Simulation summary

Formula, Symmetry, Theory, Remark, Result, measured
Pb3SnSe4, Pm-3m, DFT (PBEsol), doubtful: the result may have an error that comes from the set-up or the analysis, Hill-averaged shear modulus G_H 29.90 GPa; Young's modulus (Voigt–Reuss–Hill average) 75.93 GPa; VRH Poisson's ratio 0.270; polycrystalline longitudinal sound velocity 3.472 km/s; isotropic aggregate V_S 1.950 km/s; Debye temperature derived from elastic moduli 213.1 K, -
3C-GeC, -, DFT-LDA, -, Hill-averaged shear modulus G_H 156.6 GPa; Young's modulus (Voigt–Reuss–Hill average) 372.6 GPa; mixing energy relative to Ge and C in the Fd-3m structure 388.3 meV/atom; VRH Poisson's ratio 0.190; polycrystalline longitudinal sound velocity 8.264 km/s; isotropic aggregate V_S 5.115 km/s, -
Ag2AlGaTe4, I-4, PET-OMAD-S (machine-learned potential), -, Hill-averaged shear modulus G_H 16.69 GPa; Young's modulus (Voigt–Reuss–Hill average) 44.73 GPa; largest normal-mode wavenumber at the simulation cell's Brillouin-zone center 296.3 cm-1; ΔH_mix relative to AgGaTe2 (I-42d) and AgAlTe2 (I-42d) 0.721 meV/atom; VRH Poisson's ratio 0.340; polycrystalline longitudinal sound velocity 3.479 km/s, -
Se, Pm-3m, PET-OMAD-S (machine-learned potential), -, Hill-averaged shear modulus G_H 13.45 GPa; Young's modulus (Voigt–Reuss–Hill average) 38.10 GPa; elastic tensor component C11 107.0 GPa; elastic tensor component C12 60.69 GPa; elastic tensor component C44 9.20 GPa, "Se (amorphous): Young's modulus = 10 GPa; Se (trigonal gray, P3121): shear modulus = 6.6 GPa (polycrystal)"